Simulation summary

Formula & Space group & Case & Method & Remark & Result \\
\hline
6-layer stack of BN in Ab Bc Ab Bc Ca Ab stacking & - & stacking listed bottom to top, anions in uppercase & LDA & not checked against measurements & average electrostatic potential at the atoms of layer 2 relative to those of layer 1 (layers numbered from the bottom) 157.3 mV; average electrostatic potential at the atoms of layer 3 relative to those of layer 2 (layers numbered from the bottom) -136.7 mV; average electrostatic potential at the atoms of layer 4 relative to those of layer 3 (layers numbered from the bottom) 142.6 mV; average electrostatic potential at the atoms of layer 5 relative to those of layer 4 (layers numbered from the bottom) 147.8 mV; average electrostatic potential at the atoms of layer 6 relative to those of layer 5 (layers numbered from the bottom) 131.3 mV \\
the gas-phase dissociative electron attachment e⁻ + NbCl4(NEtMe) → NbCl4⁻ + NEtMe & - & - & PBE0-D3(BJ)//ωB97X-D3(BJ) & not checked against measurements & thermochemical threshold at 0 K -0.13 eV \\
the aqueous cleavage of the Si-Si bond of Si(OH)F-Si on an edge of a ten-atom cage cut from silicon and capped with H, as on a (100) face (a cluster model of silicon) by HF2⁻ with NH4⁺ & - & 3 further explicit waters, etchant at 1 mol/L, its parts already together, associative path & ωB97M-V/C-PCM//B3LYP-D4 & this method missed its lab check; in ωB97M-V/SMD it lies below a neighboring minimum, so is no barrier from that side & G$_{rel}$ of the 3rd TS (2 H transfers, T = 25 °C, separated reactants as reference) 34.9 kJ mol⁻¹ \\
Ir diffusion along the Σ5 (310)[001] symmetric tilt grain boundary in fcc Rh & - & - & RPBE & the same calculation in r2SCAN missed its lab check & energy of Ir in the substitutional position above its ground-state configuration there 0.00 eV; relative energy of the Ir interstitial or interstitialcy, referenced to the most stable Ir state there 1.02 eV \\
monoclinic HfO2 & P21/c & N on O's site next to a vacancy of O, on the O site with 3 Hf neighbours at a mean 2.08 Å and the O site with 3 Hf neighbours at a mean 2.08 Å, net spin 0 μB at charge +3 and 1 μB at charge +2, in a metastable form at charge +3 & HSE06 & one charge is never the lowest (negative U) & E(3+/2+) - E$_{VBM}$ 1.32 eV; E$_{CBM}$ - E(3+/2+) 4.40 eV \\
non-crystalline SiO$_2$ with 4.1 surface OH per nm² & - & reaction O-H* + O-SnBr3* → (O)2SnBr2* + HBr (later ligand exchange; following O-H* + SnBr4 → O-SnBr3* + HBr; the grafted Sn is bonded to one O of the surface), cell cross-section 1.45 nm² parallel to the surface & r2SCAN+rVV10 & one patch of a glass that a learned potential made & d_Sn-O (new bond, final state) 1.97 Å \\
bare Ir(111) surface & - & band of the bend of CH bonded to two C and Ir (mixed with the C-C stretch of CH bonded to two C and Ir; bend of CH bonded to two C and Pt; the 4th highest in wavenumber of 6 such; one mode per cell) at the reacting site after the step Pt(MeCp)Me3 → Pt(MeCp)Me2* + Me*, cell covering 1.0 square nanometres & rev-vdW-DF2 & such values missed their lab check in r2SCAN+rVV10; other bonds also changed, which the equation doesn't show; the product may have lower forms & harmonic vibrational frequency 920 cm⁻¹ \\
amorphous In-Ga-Zn oxide (In:Ga:Zn = 5:1:3) & - & O atom (neighbours Zn at 1.98 Å (which has 4 O), In at 2.10 Å (5 O), In at 2.26 Å (5 O), In at 2.28 Å (5 O)), defect-free, quenched sample 5, 1 eV broadening, energy scale calibrated to ZnO's measured peak & r2SCAN with a full core hole & not checked against measurements; a learned potential made the glass & cross section at the 1st of 2 maxima in the O K-edge NEXAFS spectrum 1.15 Mb; X-ray absorption cross-section σ at the 2nd of 2 O K-edge peaks 0.70 Mb \\